Q: What does AM05 give for Si substituting for As in Na3AsSe3 (space group P213) (1 in 4)?
A: The net spin magnetic moment per cell is 1 μB and the max. atomic spin moment ms is 0.189 μB.

Q: What does DFT-PBEsol give for a neutral B vacancy in GaB2Al3N6 (space group P31m) (36-atom cell) (remark: doubtful)?
A: The net spin magnetic moment per cell is 3 μB.

Task: estimate the DFT-PBE result for zinc at the indium position (Zn_In) in a sheet of ordered In₀.₂₅Ga₀.₇₅Se (1-in-4 replacement) (remark: doubtful: the moment doesn't fit the electron count, so bands are partly filled on this k-mesh).
Answer: net spin magnetic moment per cell 0.500 μB and max. atomic spin moment ms 0.043 μB

Task: estimate the RPBE+D3 result for oxygen at the nitrogen position (O_N) (site 3 of 8) in ordered Si₂.₅Ge₀.₅N₄ (space group Pm) (1-in-16 replacement).
Answer: net spin magnetic moment per cell 0.999 μB and max. atomic spin moment ms 0.325 μB

Q: What does DFT-PBE give for nitrogen at the oxygen position (N_O) (site 1 of 3) in Na₅MnO₄ (space group Pmn2₁) (12.5% N-doped)?
A: The net spin magnetic moment per cell is 7 μB and the max. atomic spin moment ms is 2.784 μB.

Q: What does DFT-PBE give for germanium at the aluminum position (Ge_Al) in AlPO₄ (space group I4̄) (1-in-5 replacement)?
A: The net spin magnetic moment per cell is 1 μB and the max. atomic spin moment ms is 0.311 μB.

Task: estimate the DFT-PBEsol result for germanium at the antimony position (Ge_Sb) in In₃P₂Sb (space group P3m1) (in-plane biaxial strain of +2%, (0001) orientation (pseudocubic {111}), 1-in-4 substitution) (remark: doubtful: the moment doesn't fit the electron count, so bands are partly filled on this k-mesh).
Answer: net spin magnetic moment per cell 0.631 μB and max. atomic spin moment ms 0.084 μB

Task: estimate the DFT-PBE result for a neutral Sc vacancy (site 2 of 2) in Sc4InN5 (space group C2/m) (30-atom cell) (remark: doubtful).
Answer: net spin magnetic moment per cell 0.247 μB and max. atomic spin moment ms 0.036 μB

Task: estimate the r2SCAN+D3(BJ)-ATM result for a neutral gallium monovacancy (V_Ga) (site 1 of 3) in ordered Ga₀.₅Al₀.₅N (space group Cm) (36-atom supercell).
Answer: net spin magnetic moment per cell 3 μB and max. atomic spin moment ms 0.506 μB

Task: estimate the DFT (r2SCAN) result for Hg substituting for Al in chalcopyrite AgAlSe2 (space group I-42d) (1 in 8) (remark: doubtful: the moment doesn't fit the electron count, so bands are partly filled on this k-mesh).
Answer: net spin magnetic moment per cell 0.762 μB and max. atomic spin moment ms 0.064 μB

Q: What does DFT-PBEsol give for Ge substituting for Al (next to 1 As and 3 P) in Al2PAs (space group R3m) (1 in 14) (remark: doubtful)?
A: The net spin magnetic moment per cell is 0.001 μB and the max. atomic spin moment ms is 0.000 μB.

Task: estimate the DFT-PBE result for neutral aluminum on the cobalt site (Al_Co) in cobalt blue (CoAl₂O₄) (28-atom supercell) (remark: doubtful: the moment doesn't fit the electron count, so bands are partly filled on this k-mesh).
Answer: net spin magnetic moment per cell 2.774 μB and max. atomic spin moment ms 2.358 μB

Q: What does DFT-PBE give for a neutral hafnium monovacancy (V_Hf) in ordered Hf₀.₅Ti₀.₅O₂ (space group P4̄2₁m) (24-atom supercell)?
A: The net spin magnetic moment per cell is 3.971 μB and the max. atomic spin moment ms is 0.736 μB.

Task: estimate the DFT (r2SCAN) result for vanadium at the tin position (next to 6 Se) in a sheet of ordered SnSe₁.₅S₀.₅ (1-in-12 replacement) (remark: doubtful).
Answer: net spin magnetic moment per cell 1 μB

Q: What does DFT-PBEsol give for molybdenum at the vanadium position (Mo_V) (8-fold site) in D88 V₅Si₃ (1-in-20 replacement) (remark: doubtful)?
A: The net spin magnetic moment per cell is 0.224 μB.

Task: estimate the PBE+D3(BJ) result for bismuth at the molybdenum position (Bi_Mo) in WMoSSe₃ (space group P3m1) (1-in-4 replacement) (remark: doubtful: the moment doesn't fit the electron count, so bands are partly filled on this k-mesh).
Answer: net spin magnetic moment per cell 0.562 μB and max. atomic spin moment ms 0.123 μB

Q: What does DFT-PBEsol give for hafnium at the scandium position (Hf_Sc) in Sc₂O₂S (space group P6₃/mmc) (1-in-12 replacement) (remark: doubtful)?
A: The net spin magnetic moment per cell is 0.234 μB and the max. atomic spin moment ms is 0.031 μB.

Task: estimate the DFT-PBEsol result for Al substituting for Si (site 2 of 2) in HfZrSi2O8 (space group I-4m2) (1 in 6) (remark: doubtful).
Answer: net spin magnetic moment per cell 0.483 μB and max. atomic spin moment ms 0.030 μB

Q: What does DFT (LDA) give for a neutral magnesium monovacancy (V_Mg) (site 1 of 2) in Mg₂GeSiN₄ (space group Pc) (32-atom supercell)?
A: The net spin magnetic moment per cell is 2 μB and the max. atomic spin moment ms is 0.453 μB.

Q: What does PBE+D3(BJ) give for lead at the bismuth position (Pb_Bi) (5-fold site) in beta-BiI (space group C2/m) (1-in-12 replacement) (remark: doubtful)?
A: The net spin magnetic moment per cell is 0.498 μB and the max. atomic spin moment ms is 0.112 μB.

Task: estimate the PBE0 result for nitrogen at the carbon position (N_C) (4-fold site) in rhombohedral Al₄C₃ (biaxial ε∥ = -1.5% on (0001), doping level 1/12) (remark: doubtful).
Answer: net spin magnetic moment per cell 0.000 μB and max. atomic spin moment ms 0.000 μB

Task: estimate the DFT (LDA) result for neutral lithium on the niobium site (Li_Nb) in 2H-LiNbS₂ (space group P6₃/mmc) (32-atom supercell) (remark: doubtful).
Answer: net spin magnetic moment per cell 0.376 μB and max. atomic spin moment ms 0.066 μB

Task: estimate the DFT-PBEsol result for zinc at the gallium position (Zn_Ga) (site 1 of 3) in InGa₆YN₈ (space group P4̄2m) (1-in-12 replacement) (remark: doubtful).
Answer: net spin magnetic moment per cell 0.333 μB and max. atomic spin moment ms 0.028 μB

Q: What does DFT-PBEsol give for chlorine at the oxygen position (Cl_O) in KBe₂BO₃F₂ (space group R32) (1-in-12 replacement)?
A: The net spin magnetic moment per cell is 1 μB and the max. atomic spin moment ms is 0.276 μB.

Q: What does DFT-PBEsol give for a neutral B interstitial in B4NP3 (space group Pmm2) (32-atom cell) (remark: doubtful: the moment doesn't fit the electron count, so bands are partly filled on this k-mesh)?
A: The net spin magnetic moment per cell is 0.879 μB and the max. atomic spin moment ms is 0.222 μB.

Q: What does DFT-PBE give for neutral copper in an interstitial position (Cuᵢ) in CsCl-type CsI (32-atom supercell)?
A: The net spin magnetic moment per cell is 0.999 μB and the max. atomic spin moment ms is 0.229 μB.

Q: What does LAK give for N substituting for O (site 4 of 5) in SiO2 (space group C2) (1 in 16)?
A: The net spin magnetic moment per cell is 1 μB and the max. atomic spin moment ms is 0.595 μB.

Task: estimate the DFT (LDA) result for neutral chromium on the silicon site (Cr_Si) in a sheet of CrSiTe₃ (30-atom supercell).
Answer: net spin magnetic moment per cell 20 μB and max. atomic spin moment ms 3.079 μB

Task: estimate the PBE+D3(BJ) result for a neutral cesium monovacancy (V_Cs) in cubic CsO₄Cl (space group F4̄3m) (24-atom supercell).
Answer: net spin magnetic moment per cell 1 μB and max. atomic spin moment ms 0.082 μB

Q: What does DFT-PBE give for a neutral phosphorus monovacancy (V_P) (site 2 of 2) in ordered GaP₀.₇₅As₀.₂₅ (space group Amm2) (32-atom supercell) (remark: doubtful: the moment doesn't fit the electron count, so bands are partly filled on this k-mesh)?
A: The net spin magnetic moment per cell is 0.881 μB and the max. atomic spin moment ms is 0.068 μB.

Q: What does revPBE+D3(BJ) give for a neutral arsenic monovacancy (V_As) (site 5 of 6) in InGa₂Al₃As₆ (space group Pm) (24-atom supercell) (remark: doubtful)?
A: The net spin magnetic moment per cell is 0.177 μB and the max. atomic spin moment ms is 0.022 μB.

Q: What does DFT-PBEsol give for carbon at the nitrogen position (C_N) (site 4 of 4) in alpha-Si₃N₄ (1-in-16 replacement)?
A: The net spin magnetic moment per cell is 1 μB and the max. atomic spin moment ms is 0.355 μB.